HfZr4Ag [P4/mmm], (110) surface, 4.4 Å film; HISS; theoretical electronic band gap: 0.00 eV
MgMo4Ir5 [P4/mmm, #123]; r²SCAN; mean density of states in a window of roughly ±0.2 eV centred on EF: 0.497 states/eV per atom
Sr4BiSbO [Cmcm, #63]; r2SCAN+D4 (remark: doubtful: it includes the strain energy of another functional's geometry); ΔHf: -1.78 eV/atom
ordered CsK0.5Rb0.5As3 [Fmm2, #42]; r2SCAN+D4 (remark: doubtful); electron effective mass: 0.55 m0
double perovskite Ba2NiOsO6; HSE06 (remark: doubtful: the run may have ended in a false, metastable or unconverged electronic or spin state); mean density of states in a window of roughly ±0.4 eV centred on EF: 0.308 states/eV per atom
Ti2FeIn [P4/mmm], (110) surface, 8.2 Å film; PBEsol; vacuum work function: 4.45 eV
Sc2Al [P63/mmc, #194], substitutional gallium impurity at the aluminum site, 1 in 12; r²SCAN; lattice constant a: 4.885 angstrom; c: 6.163 angstrom; average nearest-neighbor distance at the 11-coordinate dopant site: 3.084 angstrom; change in average atomic volume: -0.339 %
ordered InTe0.5Se0.5 [P-3m1, #164], 2D form, 2 layers; rev-vdW-DF2; electron affinity: 4.96 eV
TiTa5Al2C4 [P-3m1, #164], substitutional silicon impurity at the carbon site (next to 3 Ta and 3 Ti), 6.25% Si; PBEsol; mean density of states in a window of roughly ±0.4 eV centred on EF: 0.261 states/eV per atom
thortveitite-type cobalt pyroarsenate, (110) slab, 9.9 Å film; r²SCAN; surface energy per unit area: 0.46 J/m2
Zr6NO [R-3, #148], substitutional arsenic impurity at the nitrogen site, 1 in 4; r²SCAN; lattice constant a: 5.695 angstrom; c: 16.02 angstrom; average nearest-neighbor distance at the 6-coordinate dopant site: 2.568 angstrom; change in average atomic volume: 3.480 %
orthorhombic lanthanum ytterbium oxide [Pnma, #62], (100) slab, 9.0 Å film; MACE-MPA-0 (machine-learned potential); surface energy per unit area: 0.72 J/m2